Computed values

Formula; Space group; Case; Theory; Remark; Result
amorphous InGaZnO_x (In/Ga/Zn molar ratio 2/2/1); -; Ga atom (bonded to 4 O at 1.82 to 1.94 Å), defect-free quenched configuration #1; LAK on r2SCAN geometries; "such values missed their lab check; a learned potential made the glass"; ⁷¹Ga NMR quadrupolar coupling parameter C_Q 20.4 MHz
complex formation in aqueous solution according to [Ag(H2O)5]⁺ + C2H8N2 ⇄ [Ag(C2H8N2)(H2O)2]⁺ + 3 H2O; -; ligand, in any protonation state: ethylenediamine; ωB97M-V/C-PCM//B3LYP-D4 with no outer waters; "the same calculation in ωB97M-V/SMD missed its lab check; a structure keeps a stray imaginary mode"; log10 of the association constant at 25 °C 10.1
gas-phase reaction NiBr2 + H2 → NiHBr + HBr; -; -; transition-state theory on ωB97M-V//PBE0-D3(BJ); "not checked against measurements; the saddle lies below the separated products; the program warned about an electronic state; oxidative addition wasn't searched"; "decadic logarithm of the rate per molecule (s⁻¹) at T = 200 °C with 100 Pa of the co-reactant -7.0; decadic logarithm of the rate per molecule (s⁻¹) at T = 300 °C with 100 Pa of the co-reactant -4.6; decadic logarithm of the rate per molecule (s⁻¹) at T = 400 °C with 100 Pa of the co-reactant -3.0"
surface decomposition of CH3N* to CH3* + N* on the Si termination of CoSi2(111); -; -; rev-vdW-DF2; the surface itself rearranges; "length of the breaking C-N bond in the transition state 2.04 Å; absolute value of the transition-state imaginary frequency, frozen slab 599 cm⁻¹; q_ads(TS), net Bader charge -1.55 e; ZPE(TS) − ZPE(reactant state) -0.09 eV"
C; No. 227; (111)[1-10] shear loading, all other σij = 0; r²SCAN; -; "Cauchy shear stress τ under 21% shear deformation 94.4 GPa; Cauchy shear stress τ under 24.5% shear deformation 102.9 GPa; Cauchy shear stress τ under 28% shear deformation 108.4 GPa; Cauchy shear stress τ under 29% shear deformation 108.8 GPa; Cauchy shear stress τ under 29.8% shear deformation 108.8 GPa; Cauchy shear stress τ under 30.6% shear deformation 106.9 GPa"
the reaction BHCl2* → BHCl* + Cl* on Ru(0001); -; -; r2SCAN+rVV10//rev-vdW-DF2; not checked against measurements; ΔrE for separately adsorbed species -0.86 eV
gaseous GaBr3(SMe2); -; name: tribromo(dimethyl sulfide)gallium; ωB97M-V//ωB97X-D3(BJ); not checked against measurements; "vertical ionization energy 10.06 eV; IE_ad 9.32 eV; adiabatic electron affinity (anion is a weakly bound complex of fragments) 1.21 eV; VDE of the anion (dissociated into weakly bound fragments) 3.42 eV"
surface decomposition of Al(CH3)2Cl* to Al(CH3)2* + Cl* on the Al termination of Al3Ti(110); -; -; r2SCAN+rVV10//rev-vdW-DF2; "the same calculation in rev-vdW-DF2 missed its lab check; an adsorbate has partly split; only an estimate, as no saddle converged; the top lies below the separated reactants or products"; activation energy from the adsorbed reactant -0.11 eV
(101) surface of α-cristobalite SiO2 with a single-silanol density of 4.9 nm⁻²; -; etch step (*O)3Si(OCH3) + HF(g) → (*O)3SiF + CH3OH(g) (HF replacing OCH3), 1.63 nm² slab model; r2SCAN+rVV10; -; new Si-F bond length in the product 1.58 Å
InGaZnO4 with an amorphous structure; -; "In atom (bonded to 5 O; 2.22 Å from the defect) at an O vacancy (charge +2; the missing O was bonded to 1 In and 3 Zn; nearest metals Zn at 2.0 Å, In at 2.2 Å, Zn at 2.4 Å, Zn at 2.7 Å and Zn at 3.3 Å)"; LAK on r2SCAN geometries; "such values missed their lab check, which had only other elements; a learned potential made the glass; includes a lasting rearrangement of the glass"; indium-115 quadrupolar coupling C_Q 297 MHz
H/Si(100)-(2×1) with H-Si-Si-H dimers; -; etch step (*Si)2(*SiH)Si(OH) + HF(g) → (*Si)(*SiH)SiF(OH) + *SiH (HF breaking the Si-Si back bond), 1.18 nm² slab model; RPBE//r2SCAN+rVV10; "r2SCAN+rVV10 missed its lab check on barriers; a lower path may exist"; "activation energy Ea with respect to the adsorbed reactant state 1.78 eV; TS energy relative to isolated reactants 1.59 eV; Ea (reverse) 1.86 eV"
gas-phase Ga(O2CH)3 fragmentation yielding Ga(O2CH)2 and O2CH; -; -; ωB97M-V//ωB97X-D3(BJ); not checked against measurements; dissociation energy at 0 K 4.63 eV
gas-phase reaction Hf(hmds)(OMe)3 → Hf(OMe)3 + hmds; -; hmds: bis(trimethylsilyl)amido; PBE0-D3(BJ); not checked against measurements; "bond dissociation enthalpy at 298 K 452.1 kJ mol⁻¹; ΔrS(298 K, 1 bar) 240 J/(mol K)"
gas-phase reaction HfCp2Cl2 + Si(OH)2(OSiH3)2 → Hf(OSi(OH)(OSiH3)2)CpCl2 + CpH; -; "second reactant: a molecular model of a geminal silanol; surface modeled: silica"; PBE0-D3(BJ)//ωB97X-D3(BJ); not checked against measurements; ΔrH(298 K) -20.7 kJ mol⁻¹
[Ce(C2H4NO2)2(H2O)5]+ in water; -; "tricapped trigonal prismatic, doublet, ligand bound by 2 amine N and 2 carboxyl O; ligand, in any protonation state: glycinate"; B3LYP-D4/C-PCM with no outer waters; -; highest vibrational wavenumber in the harmonic approximation 3843 cm⁻¹
the (411) twin boundary in C11b MoSi2; -; -; GGA-PBEsol; "not checked against measurements; may not be converged; the cut leaves faces that lie above the crystal's plain ones"; work of separation 3.88 J/m2
K–Ag pair (neutral atoms, isolated); -; unrestricted formalism, lowest electronic state obtained; scalar-relativistic LDA; unlike r2SCAN's; "excess of α over β electrons at an interatomic distance of 0.4 Å 2; excess of α over β electrons at an interatomic distance of 0.45 Å 2"
F-adsorbed Al(110) (θ = 6.7 F/nm², initially adsorbate-free surface); -; removal of one surface atom as AlF(g), A = 0.90 nm² per surface cell; r2SCAN+rVV10; "not checked against measurements; a rebuilt layer, which a real surface needn't reach; an upper bound"; lowest removal energy found among the sites, with any ligands supplied by the surface 2.75 eV
adsorbed PF2 on Al/Co-terminated CoAl(110); -; -; rev-vdW-DF2; -; "net Bader charge of the adsorbate -0.47 e; Δφ on adsorption at 0.91 nm² per adsorbate 0.35 eV; highest adsorbate normal-mode frequency (harmonic approximation) 766 cm⁻¹"
tricarbonyl(1,3-cyclohexadiene)ruthenium adsorbed on hydroxylated monoclinic ZrO2(-111), with 4.5 bridging OH per nm²; -; not dissociated, surface concentration 0.75E14 cm-2; r2SCAN+rVV10; not checked against measurements; adsorption energy E_ads (negative = exothermic) -0.87 eV
O interstitial in amorphous In-Zn-O (In:Zn = 1:3); -; at a site where it rests at charge 0 as a peroxide ion, with O bonded to Zn at 1.94 Å, In at 2.17 Å, and O bonded to Zn at 1.98 Å, In at 2.24 Å, In at 2.63 Å, Fermi level at the conduction band minimum, against ½O2; HSE06 (relaxed in HSE06); "a learned potential made the glass; not checked against measurements, and a related check on crystals missed; one site in one model; includes a lasting rearrangement of the glass"; energy required to form the defect in charge state -2 -0.35 eV
the aqueous equilibrium [GeF(OH)4]⁻ + H2O ⇌ [GeF(OH)5]²⁻ + H⁺; -; -; PBE0-D3(BJ)/SMD//B3LYP-D4 with no outer waters and a literature proton hydration energy; "the same calculation in ωB97M-V/SMD missed its lab check; the method's mean absolute error on like measurements is 4.1 log units"; dissociation constant (pKa, 25 °C) 21.6
SiClI2(ads) → SiI2(ads) + Cl(ads) on Si-terminated PtSi(011) (axes b < a < c); -; -; harmonic transition-state theory on r2SCAN+rVV10//rev-vdW-DF2; "the same calculation in rev-vdW-DF2 missed its lab check on barriers; an earlier saddle may be higher; further bonds break past the saddle"; lg(k_rev/s⁻¹) at 300 °C, site-normalised, unit coverages 10.8
2×1-reconstructed Si0.5Ge0.5(100) surface, one H per dimer atom; -; etch step (*Ge)(*GeH)(*Si)SiH + H2O(g) → (*Ge)(*GeH)(*Si)Si(OH) + H2(g) (H2O replacing H), initial bond lengths at one Si site: Si–H 1.49 Å, Si–Si 2.36 Å, Si–Ge 2.40 and 2.45 Å, cell area 1.22 nm²; transition-state theory on r2SCAN+rVV10; "this method missed its lab check on barriers; one random arrangement of the alloy"; "log10(rate/s⁻¹) per free site, from the gas at 1 Torr and 25 °C -18.5; log10(rate/s⁻¹) per free site, from the gas at 1 Torr and 250 °C -9.4; log10(rate/s⁻¹) per free site, from the gas at 1 Torr and 600 °C -4.4; common logarithm of the elementary-step rate constant in s⁻¹ at 25 °C, referenced to the adsorbed state -12.6; common logarithm of the elementary-step rate constant in s⁻¹ at 250 °C, referenced to the adsorbed state -2.2"
amorphous Al2O3 film surface with an areal OH density of 7.2/nm²; -; reaction O-H* + SiMe(NMe2)3 → O-SiMe(NMe2)2* + HNMe2 (SiMe(NMe2)3 = tris(dimethylamino)(methyl)silane), slab cell with a surface area of 1.11 nm²; ωB97M-V//r2SCAN+rVV10; "r2SCAN+rVV10 missed its lab check on barriers; a higher saddle may lie on the way; one patch of a glass that a learned potential made; the slab has a lower form"; "reaction barrier from the adsorbed state 0.94 eV; ETS relative to the separated reactants -0.37 eV"
TiN; No. 225; step running along the [011] direction on the (100) facet, vicinal (3 -1 1), terrace width = 4.5 Å, step height = 1 layer, unreconstructed, minimum-energy edge termination (PBEsol, midpoint μ), CN_min = 3 (N), N excess vs bulk + terraces = 0.5 atoms/period; RPBE on rescaled PBEsol geometries; such dipoles came out smaller than the few measured ones; step-induced dipole moment μ per edge repeat (μ > 0 lowers the work function) -0.629 D
amorphous organosilicate dielectric (SiCOH) averaging 0.67 methyl groups per silicon atom (simulated as Si27C18O45H54); -; reaction Si-O + H2 → Si-H + H-O of one molecule with one Si-O bond, a single typical 1.64 Å bond between the attacked Si (bound to 3 O, 1 C) and the leaving O (bound to 2 Si, bond angle 138°); PBE0-D3(BJ) on r2SCAN+rVV10 geometries; "barely checked against measurements; the glass is a bond-switching model; probably about 0.2 eV too low, to judge by coupled cluster on molecules"; "barrier height ΔE‡ relative to the infinitely separated molecule and glass 2.67 eV; barrier to reaction from the molecule's energetically most favourable state beside the bond 2.75 eV"
Si(CH3)3(OC(CF3)(CHC(CF3)(O)))(ads) on Ir(111); -; -; r2SCAN+rVV10//rev-vdW-DF2; the same calculation in rev-vdW-DF2 missed its lab check; "E_ads (negative if bound) -2.81 eV; formation energy relative to CH4(g), SiH4(g), H2O(g), HF(g) and H2(g) 7.90 eV"
gas-phase protolysis Ru(EtCp)(dmpd) + N2H4 → Ru(NH2NH)(EtCp) + Hdmpd; -; Hdmpd: 2,4-dimethyl-1,3-pentadiene, dmpd: 2,4-dimethylpentadienyl; ωB97X-D3(BJ); -; "singlet TS entropy relative to isolated reactants (T = 298 K, p = 1 bar) -176.9 J/(mol K); ΔZPE‡ (singlet, relative to separated reactants) -7.9 kJ mol⁻¹"
surface reaction CHOH* → HCO* + H* on the Al-terminated γ-TiAl(110) surface; -; -; harmonic transition-state theory on r2SCAN+rVV10//rev-vdW-DF2; "the same calculation in rev-vdW-DF2 missed its lab check on barriers; the slab's lower magnetic state isn't used"; "log10 of the forward rate constant in s⁻¹ at 200 °C 9.2; log10 of the forward rate constant in s⁻¹ at 300 °C 9.9; log10 of the forward rate constant in s⁻¹ at 400 °C 10.3; lg(k_rev/s⁻¹) at 300 °C, site-normalised, unit coverages -2.1"
reaction 2 NiCp2(g) + SiCl4(g) + 4 H2(g) → Ni2Si(s) + 4 CpH(g) + 4 HCl(g); -; -; r2SCAN+rVV10//rev-vdW-DF2; this method missed its lab check, putting depositions too far uphill; "reaction energy from total electronic energies 0.46 eV; ΔG_rxn (200 °C, each gas at 1 bar) -0.32 eV; ΔG_rxn (300 °C, each gas at 1 bar) -0.54 eV; ΔG_rxn (400 °C, each gas at 1 bar) -0.74 eV"
gaseous GeMe2(OMe); -; name: methoxodimethylgermanium; binary-encounter-Bethe (BEB) theory on Hartree-Fock orbitals with an ωB97M-V threshold; not checked against measurements; "total ionization cross section at an incident electron energy of 8 eV 0.0914 Å²; total ionization cross section at an incident electron energy of 10 eV 0.421 Å²; total ionization cross section at an incident electron energy of 12 eV 0.793 Å²; total ionization cross section at an incident electron energy of 15 eV 1.85 Å²; total ionization cross section at an incident electron energy of 20 eV 4.77 Å²; total ionization cross section at an incident electron energy of 30 eV 9.13 Å²"